Computed values

According to r2SCAN on r2SCAN+rVV10 geometries, a surface Ta atom (bonded to 10 Ta, and to Cl of the adsorbate; level with the adsorbate-free surface's top heavy atom; one of 6 alike) beside reacted AlCl3 (split into Al (on Ta) and 3 × Cl (on Ta)) on bare Ta(110) slab (0.81 nm⁻² coverage) (remark: other products may be lower) has a net Bader charge of the tantalum atom in the ground state of 0.18 e, a q_Bader(Ta) with the core hole (hole charge included) of -0.53 e and a peak-to-peak variation of the initial-state tantalum 4f7/2 shift among like atoms of 0.06 eV.
According to r2SCAN on r2SCAN+rVV10 geometries, a surface Ta atom (bonded to 5 N, and to O of the adsorbate; level with the adsorbate-free surface's top heavy atom; one of 2 alike) beside reacted O2 (split into 2 × O (on Ta)) on bare, distorted (100) surface of cubic TaN (0.65 nm⁻² coverage) (remark: the thin slab distorts; the surface is metastable, as it has a lower form; other products may be lower) has a net Bader charge of the tantalum atom in the ground state of 2.39 e, a q_Bader(Ta) with the core hole (hole charge included) of 2.02 e and a peak-to-peak variation of the initial-state tantalum 4f7/2 shift among like atoms of 0.07 eV.